First-principles data

Crystal; Symmetry; System; Functional; Result
PbAt₂; P6₃mc; uniaxially strained by +1.2% along [112̄0]; CAM-B3LYP; theoretical smallest direct gap 4.534 eV
BaCaCdAs₂; Cmc2₁; -; GLLB-SC; theoretical band gap 1.56 eV
Ag₂AlBTe₂Se₂; C2; -; PET-OMAD-S (machine-learned potential); "shear modulus (Hill average) 12.47 GPa; Young's modulus (Hill average) 34.93 GPa; highest zone-centre vibration of the computed cell 520.1 cm⁻¹; energy of mixing from Ag2AlBSe4 and Ag2AlBTe4 in the I-4 structure 12.90 meV/atom; Poisson's ratio (Hill average) 0.401; longitudinal speed of sound in a polycrystal 3.614 km/s"
Hf₂AsTe₂; C2/m; -; HISS; theoretical band gap 0.00 eV
ordered W₀.₅Mo₀.₅Pt; Pmmm; -; DFT-r2SCAN; formation energy -0.23 eV per atom
CoAuCu; P3m1; -; MACE-MPA-0 (machine-learned potential); volume 14.0 Å³ per atom
V2Nb2CN3; Amm2; -; DFT-r2SCAN; density of states within about 0.2 eV of the Fermi level 0.511 states/eV per atom
Ga₂GeTe; I4̄2d; -; optPBE-vdW; formation energy -0.21 eV per atom